Simulation summary

Within rVV10, orthorhombic BrH₃Si (space group Cmc2₁) is found to have a lowest Γ-point phonon frequency excluding acoustic modes (imaginary reported as negative) of 44.96 1/cm.
Within r²SCAN, trigonal CSiSn₆ (space group P3m1) (under biaxial strain of -0.75% in the (0001) plane) is found to have a lowest Γ-point phonon frequency excluding acoustic modes (imaginary reported as negative) of 28.22 1/cm.
Within GGA-PBEsol, trigonal AlCo₂Ge₂ (space group P3̄m1) (under biaxial strain of +1% in the (0001) plane) is found to have a lowest Γ-point phonon frequency excluding acoustic modes (imaginary reported as negative) of 145.3 1/cm.
rhombohedral ordered Hg₀.₄Zn₀.₆S (space group R3m) (uniaxial strain ∥ [112̄0]: +2%) was studied in Stillinger-Weber (force field), where its lowest Γ-point phonon frequency excluding acoustic modes (imaginary reported as negative) equals 33.79 1/cm.
monoclinic CuNbO₃ (space group C2/m) (under biaxial strain of -2% in the (001) plane) was studied in MACE-MPA-0+D3(BJ) (machine-learned potential), where its lowest Γ-point phonon frequency excluding acoustic modes (imaginary reported as negative) equals 43.65 1/cm.
Within HSE, cubic Ag₂CaIn (space group Fm3̄m) (under an applied pressure of 6 GPa) is found to have a lowest Γ-point phonon frequency excluding acoustic modes (imaginary reported as negative) of 83.96 1/cm.
tetragonal AlRbSe₂ (space group I4/mcm) was studied in PET-OMAD-S (machine-learned potential), where its lowest Γ-point phonon frequency excluding acoustic modes (imaginary reported as negative) equals 57.11 1/cm, its mean κ_lat (T = 300 K) equals 2.352 W/m·K, its basal-plane (⊥ c) lattice thermal conductivity at room temperature equals 1.015 W/m·K, its c-axis lattice thermal conductivity at room temperature equals 5.025 W/m·K and its average κ_L at room temperature (isotopically pure) equals 2.387 W/m·K.
β-O₂Pb was studied in MACE-MPA-0 (machine-learned potential), where its lowest Γ-point phonon frequency excluding acoustic modes (imaginary reported as negative) equals 67.35 1/cm.